Computed values

When NH4NaLi2Lu3Be2F17 (P31c) is calculated with an optimally tuned hybrid (PBE-based, with a spin-orbit correction), the calculated direct–fundamental bandgap difference (optimally tuned hybrid functional) is 0.00 eV.